C8H6N2O2S4 [P-1, #2], at 6 GPa; HSE06+D3; calculated band gap: 1.3 eV